Within transition-state theory on rev-vdW-DF2//r2SCAN+rVV10, the reaction [C2H3O2]* + Ru(EtCp)(NC4H4) → EtCp* + [C2H3O2]Ru(NC4H4)* (Ru(EtCp)(NC4H4) = (ethylcyclopentadienyl)(pyrrolyl)ruthenium) at a full inhibitor layer of acetic acid (bound by AcOH → C2H3O2* + ½ H2; 5.6 per nm²) on bare TiN(100) (1.78 nm² cell, gas at 10 Pa) (remark: not checked against measurements; from a constrained structure, not a true saddle; its electronic state is in doubt; with estimated vibrations) is found to have a decadic logarithm of the rate coefficient in s⁻¹ for reaction out of the adsorbed state at 250 °C of -37.5.
Within transition-state theory on rev-vdW-DF2//r2SCAN+rVV10, H2O adsorbed on a full inhibitor layer of acetylacetone (enol) (bound by Hacac → C5H7O2* + ½ H2; 2.4 per nm²) on bare (111) face of platinum (1.67 nm² slab cell, gas phase at 10 Pa) (remark: r2SCAN+rVV10 missed its lab check on layers' densities and losses) is found to have a log10 θeq of the intact molecule at 250 °C, neglecting reactions of -8.5.
Within optB88-vdW//r2SCAN+rVV10, the reaction [C8H17O3P]* + HfCl4 → Cl* + [C8H17O3P]HfCl3* at a full inhibitor layer of octylphosphonic acid (bound by OctPO3H2 + OH* → PC8H17O3* + H* + H2O; 5.0 per nm²) on amorphous HfO2 with 6.7 OH per nm² (1.19 nm² cell) (remark: not checked against measurements; one patch of a glass that a learned potential made; the reference layer relaxed to a lower form; the top may be a constrained point on the way into the layer) is found to have a TS energy relative to separated reactants of 1.44 eV and a transition-state energy relative to the adsorbed state of 1.94 eV.
The reaction Hf(NMe2)4 → Hf(NMe2)3* + NMe2* (Hf(NMe2)4 = tetrakis(dimethylamido)hafnium) at a full inhibitor layer of aniline (bound by aniline + OH* → C6H6N* + H2O; 4.9 per nm²) on hydroxylated wurtzite ZnO(0001), with 5.6 bridging OH per nm² (1.44 nm² cell, gas at 10 Pa) was studied in transition-state theory on r2SCAN+rVV10 (remark: not checked against measurements; from a constrained structure, not a true saddle; the final products' energy is unknown; the polar slab has an unscreened field; with estimated vibrations), where its log10 of the site-normalised net rate (s⁻¹) at 150 °C, parallel reactions not considered equals -92.8, its log10 of the site-normalised net rate (s⁻¹) at 250 °C, parallel reactions not considered equals -76.5 and its log10 of the site-normalised net rate (s⁻¹) at 350 °C, parallel reactions not considered equals -65.4.
Bis(ethylcyclopentadienyl)ruthenium adsorbed on a full inhibitor layer of aniline (bound by aniline → C6H6N* + ½ H2; 3.5 per nm²), less one molecule per cell, on W(110), with half a layer of O in threefold hollows (2×1) (1.70 nm² cell) was studied in rev-vdW-DF2//r2SCAN+rVV10 (remark: not checked against measurements), where its molecular adsorption energy (negative if bound) equals -0.98 eV.
Within r2SCAN+rVV10, the reaction Ru(tmm)(CO)3 → Ru(tmm)(CO)2* + CO (Ru(tmm)(CO)3 = tricarbonyl(trimethylenemethane)ruthenium) at a full inhibitor layer of butanethiol (bound by BuSH + OH* → C4H9S* + H2O; 4.1 per nm²) on amorphous MoO3 with 4.1 × 10¹⁴ OH/cm² (model of Mo native oxide) (1.46 nm² surface unit cell) (remark: not checked against measurements; an unconfirmed saddle; one patch of a glass that a learned potential made) is found to have a TS energy relative to separated reactants of 2.01 eV, a transition-state energy relative to the adsorbed state of 2.76 eV and a TS energy on the inhibited surface relative to that on the uninhibited surface, each at its best site of 1.22 eV.
Within rev-vdW-DF2//r2SCAN+rVV10, the reaction Ge-H* + MoO2Cl2 → Ge-(MoO2Cl2·H)* on Ge(100)-(2×1) with two H per dimer, one on each dimer atom (1.28 nm² surface unit cell) (remark: r2SCAN+rVV10 missed its lab check on barriers) is found to have a transition-state energy relative to the adsorbed state of 0.71 eV and a TS energy relative to separated reactants of 0.33 eV.
Within transition-state theory on r2SCAN+rVV10, tricarbonyl(trimethylenemethane)ruthenium adsorbed on a full inhibitor layer of pinacolborane (bound by HBpin + H* → BC6H12O2* + H2; 1.7 per nm²) on a-Si3N4 with an areal density of 4.3 per nm² for NH2 and 4.3 per nm² for NH (1.16 nm² surface unit cell) (remark: not checked against measurements; one patch of a glass that a learned potential made; the slab has a lower form; with estimated vibrations) is found to have a log10 of the rate constant for non-dissociative desorption in s⁻¹ at 150 °C of 12.2.
The reaction Ru(tmm)(CO)3 → RuC7H6O3* (in which the surface's O-H bond parts; Ru(tmm)(CO)3 = tricarbonyl(trimethylenemethane)ruthenium) at a full inhibitor layer of aniline (bound by aniline + OH* → C6H6N* + H2O; 3.3 per nm²) on hydroxylated hexagonal La2O3(0001), with 10.0 OH per nm² (1.20 nm² cell) was studied in rev-vdW-DF2//r2SCAN+rVV10 (remark: not checked against measurements; includes a rearrangement of the surface; other bonds change too; the inhibitors move aside, over an unknown barrier; the slab has a lower form; the surface has many forms, and lower ones may exist), where its final-state energy with products adsorbed, relative to reactants at infinite separation equals -0.41 eV.
Within transition-state theory on r2SCAN+rVV10, the reaction Hf(NMe2)4 → C8H23HfN4* + H* (by C-H scission; Hf(NMe2)4 = tetrakis(dimethylamido)hafnium) at a full inhibitor layer of aniline (bound by aniline → aniline*; 1.3 per nm²), less one molecule per cell, on bare (111) face of iridium (1.59 nm² slab cell, gas phase at 10 Pa) (remark: not checked against measurements; with estimated vibrations) is found to have an Arrhenius activation energy referenced to the adsorbed state at 250 °C of 0.52 eV, a log10 of the first-order pre-exponential factor for reaction of the adsorbed species in s⁻¹ at 250 °C of 13.1, a decadic logarithm of the rate coefficient in s⁻¹ for reaction out of the adsorbed state at 250 °C of 8.1, a log10 of the reverse rate constant in s⁻¹ at 250 °C of 4.3 and a log10 of the reaction probability per impingement at T = 250 °C of 0.0.
Within transition-state theory on HSE06-D3(BJ)//r2SCAN+rVV10, the reaction Ru(EtCp)* + H2 → RuH* + EtCpH on Cu2O(100) with 5.6 bridging OH per nm² (a model of copper's native oxide), carrying the product of O-H* + Ru(EtCp)(dmpd) → O-Ru(EtCp)* + Hdmpd (1.43 nm² slab cell, gas phase at 10 Pa) (remark: not checked against measurements; a spin crossing wasn't calculated; its electronic state is in doubt; the precursor's own reaction is doubtful) is found to have an Arrhenius activation energy referenced to the adsorbed state at 250 °C of 1.32 eV, a decadic logarithm of the rate coefficient in s⁻¹ for reaction out of the adsorbed state at 250 °C of -2.3, a log10 of the reverse rate constant in s⁻¹ at 250 °C of 3.7 and a log10 of the one-way (forward) rate per site in s⁻¹ at 250 °C, with no reverse reaction of -9.8.
Within transition-state theory on rev-vdW-DF2//r2SCAN+rVV10 (no better than guessing on published processes), the initial uptake of RuO4 with no inhibitor on bare Ru(0001) surface relative to the GaN(0001) surface with OH on three quarters of its outermost Ga atoms and H2O on the remainder (precursor pressure of 10 Pa) (remark: this method missed its lab check on sticking probabilities; first steps on ideal surfaces, not a film's selectivity; the limits are for a further step that takes 1 s or no time; the slab has a lower form; this approach missed its lab check on selectivity; uptake on GaN is rough; uptake on Ru(0001) may be too high) is found to have a lower limit of log10 of the uptake-rate ratio Ru(0001)/GaN at 150 °C of 12.5, a lower limit of log10 of the uptake-rate ratio Ru(0001)/GaN at 250 °C of 11.0, a lower limit of log10 of the uptake-rate ratio Ru(0001)/GaN at 350 °C of 10.0, a log10(uptake rate on Ru(0001) / uptake rate on GaN) at 150 °C, upper limit of 23.3, a log10(uptake rate on Ru(0001) / uptake rate on GaN) at 250 °C, upper limit of 22.1 and a log10(uptake rate on Ru(0001) / uptake rate on GaN) at 350 °C, upper limit of 21.3.